rhombohedral Sc2SbAsO6 (R3, #146) | rev-vdW-DF2 | density ρ: 4.10 g/cm^3 | energy above the lowest-energy combination of other phases: 50 meV per atom
cubic BiRhScLi (F-43m, #216) | r2SCAN meta-GGA | density ρ: 8.64 g/cm^3 | energy above the lowest-energy combination of other phases: 48 meV per atom | E_coh per atom: 4.04 eV/atom
rhombohedral Pb13Au6Co8Th13 (R3, #146) | r2SCAN meta-GGA | density ρ: 12.05 g/cm^3 | energy above the lowest-energy combination of other phases: 22 meV per atom | E_coh per atom: 4.74 eV/atom
monoclinic TlSbSe2 (P21/c, #14) | r2SCAN+rVV10 | density ρ: 6.64 g/cm^3 | E_coh per atom: 2.99 eV/atom
cubic NiAsSe (P213, #198) | r2SCAN meta-GGA | density ρ: 7.08 g/cm^3 | energy above the lowest-energy combination of other phases: -12 meV per atom | E_coh per atom: 3.66 eV/atom | density of states at the Fermi level: 0.52 per eV per atom; vs measured: NiAsSe (jolliffeite, Pa-3): density 7.1 g/cm³
orthorhombic MoTiCaO5 (Pmn21, #31) | r2SCAN meta-GGA | density ρ: 4.16 g/cm^3 | energy above the lowest-energy combination of other phases: 183 meV per atom | E_coh per atom: 6.09 eV/atom
monoclinic Ni3CoHo4 (Pm, #6) | r2SCAN meta-GGA | density ρ: 9.50 g/cm^3 | energy above the lowest-energy combination of other phases: 31 meV per atom | density of states at the Fermi level: 0.66 per eV per atom
Hf(SO3)2 (P21/c) | r2SCAN meta-GGA | density ρ: 4.27 g/cm^3 | energy above the lowest-energy combination of other phases: 61 meV per atom | E_coh per atom: 5.29 eV/atom
vonsenite (Fe3O5B) | r2SCAN+U | density ρ: 4.76 g/cm^3; vs measured: density 4.7 g/cm³ (paigeite)
Tl2RhF5 (P4/mmm) | r2SCAN meta-GGA | density ρ: 6.62 g/cm^3 | energy above the lowest-energy combination of other phases: 38 meV per atom | E_coh per atom: 3.63 eV/atom
PdO2 (P-3m1) | r2SCAN meta-GGA | density ρ: 6.49 g/cm^3 | E_coh per atom: 3.69 eV/atom; vs measured: PdO2 (rutile, P42/mnm): density 7.44 g/cm³ (powder, pycnometric)
cubic Os7Lu4Ge6 (Im-3m, #229) | DFT (PBE) | density ρ: 14.31 g/cm^3 | E_coh per atom: 6.15 eV/atom | density of states at the Fermi level: 0.97 per eV per atom